Formula & Symmetry & Functional & Electronic part of the relative permittivity at the r²SCAN level & experimental value \\
\hline
MgAl2O4 spinel & Fd-3m & r2SCAN & 2.90 & electronic permittivity 2.95 (square of refractive index, labelled sodium D line) \\
ordered BeTe0.5Se0.5 & I-42d & r2SCAN & 6.32 & - \\